DFT results

4H-SiC (P63mc), interstitial Cr by HSE06 (remark: a lower state may be missing; this method missed its lab check on levels) => zero-phonon line for electron capture in charge state +2 1.99 eV, reorganisation energy λ for electron capture by a centre of charge +2 0.35 eV, mean phonon energy Eph for capture of an electron by the +2 charge state 96 meV, lower limit of the Huang-Rhys parameter for electron capture at q = +2 3.6, classical activation energy for non-radiative electron capture by a centre of charge +2 1.95 eV, PL peak position for radiative electron capture by the +2 charge state 1.65 eV
HfZrO₄ (hafnium zirconate) (P2₁), Cr_Hf defect, chemically ordered alloy by r2SCAN with HSE06 band edges (remark: this method missed its lab check on levels) => zero-phonon line for electron capture in charge state 0 3.69 eV, reorganisation energy λ for electron capture by a centre of charge 0 1.20 eV, mean phonon energy Eph for capture of an electron by the 0 charge state 70 meV, lower limit of the Huang-Rhys parameter for electron capture at q = 0 17.2, classical activation energy for non-radiative electron capture by a centre of charge 0 1.30 eV, emission FWHM at 300 K for electron capture in charge state 0 0.73 eV
ferroelectric orthorhombic hafnium(IV) oxide, Ti_Hf defect by r2SCAN with HSE06 band edges (remark: this method missed its lab check on levels) => zero-phonon transition energy for hole capture by the q = -1 defect 3.95 eV, relaxation energy E_rel (hole capture, initial charge -1) 0.93 eV, mean phonon energy of the q → q + 1 hole-capture transition with q = -1 70 meV, Huang–Rhys factor (lower bound) for hole capture in the -1 charge state 13.3, classical barrier for nonradiative hole capture in charge state -1 2.47 eV, PL band width W(300 K) for hole capture by the -1 state 0.64 eV
β-trisilicon tetranitride, Mgᵢ defect by DD-RSH-CAM (remark: a lower state may be missing; this method missed its lab check on levels) => zero-phonon transition energy for hole capture by the q = +1 defect 4.86 eV, relaxation energy E_rel (hole capture, initial charge +1) 0.84 eV, mean phonon energy of the q → q + 1 hole-capture transition with q = +1 76 meV, Huang–Rhys factor (lower bound) for hole capture in the +1 charge state 11.1, classical barrier for nonradiative hole capture in charge state +1 4.79 eV, PL peak position for radiative hole capture by the +1 charge state 4.02 eV